- (11-20)-oriented BaZnSiO4 surface in P63, No. 173, outermost layer a half layer of Ba, subsurface O, from the bulk band edges: HSE06 CBM depth below vacuum 0.50 eV
- A-La2O3, V_{La}-F_{O} pair: r²SCAN (remark: F_O–v_La can rearrange into a lower defect) metastable (1−/2−) charge transition level above the VBM 0.23 eV
- (10-10)-oriented Ba2Sr3InAl5 surface in P-6m2, No. 187, outermost layer a half layer of Ba, subsurface Sr2InAl: r²SCAN work function φ 2.54 eV
- ZrSiO4, Fe migration by the interstitial mechanism, zircon-type, charge 0, unpaired electrons: 2: CCSD(T) embedded in RPA+ (remark: The program warned of embedding_open_shell_cut and embedding_orbital_count_uncertain; this method missed its lab check) migration energy along the [0 0 1] direction 0.39 eV
- (110)-oriented Ba3MgO surface in Pm-3m, No. 221, outermost layer a half layer of BaMgO, subsurface 2 Ba: r²SCAN+rVV10 work function φ 2.43 eV
- BaTe3 in P-421m, No. 113, O_{Te} center, site 4e at 0.2 0.7 0.5: HSE06 (remark: further charges may be stable) (2+/0) charge transition level above the VBM 0.18 eV, (2+/0) charge transition level below the CBM 1.31 eV, (0/2−) charge transition level above the VBM 1.19 eV, (0/2−) charge transition level below the CBM 0.31 eV
- SrMg2As2 in P-3m1, No. 164, Se_{As} center, in the growth that favours it most: r²SCAN+rVV10 with HSE06 band edges (remark: further charges may be stable) formation energy E_f of the defect with charge +1 for a Fermi level at the top of the valence band -0.97 eV, formation energy E_f of the defect with charge 0 for a Fermi level at the top of the valence band 0.95 eV
- LiSrBS3 in Pnma, (010) surface, ending in half a plane of Li over S: r²SCAN change in distance of the outermost Li atoms from the slab midplane on relaxation -0.30 Å
- h-BN in P63/mmc, No. 194, Mg_{B}-C_{N} pair: HSE06 (remark: C_N–Mg_B(-1) has rearranged away from the named sites) complex binding energy (isolated defects minus complex) for (C_{N}-Mg_{B}) (q = -1) formed from C_{N} (q = 0) + Mg_{B} (q = -1) 0.67 eV
- InSiTe3 in P-31m, No. 162, H_{i} center: r²SCAN+rVV10 with HSE06 band edges (1+/1−) charge transition level above the VBM 0.81 eV, (1+/1−) charge transition level below the CBM 0.15 eV
- sodalite-type Ca4Al6O13, self-trapped electron polaron: r²SCAN (remark: no self-trapped carrier was found) polaron stabilization energy 0.00 eV
- α-CaAlF5 in C2/c, O on F's site, site 4e at 0 0.06 0.25: r²SCAN with HSE06 band edges number of unpaired spins in charge state +1 0.00, number of unpaired spins in charge state 0 1, number of unpaired spins in charge state -1 0.00
- (110)-oriented Ag2CdSnTe4 surface in I-42m, No. 121, outermost layer CdSnTe2, subsurface Ag2Te2, from the bulk band edges: HSE06 CBM depth below vacuum 4.66 eV
- (010)-oriented LaSi3N5 surface in P212121, No. 19, outermost layer La, subsurface N, Si and N, from the bulk band edges: HSE06 CBM depth below vacuum -0.51 eV
- (10-11)-oriented CaCuAs surface in P63/mmc, No. 194, outermost layer a half layer of Ca, subsurface Cu: r²SCAN γ_surf 1.01 J/m2
- GdBrF2 in R-3m, No. 166: HSE06 theoretical band gap of the monolayer 6.17 eV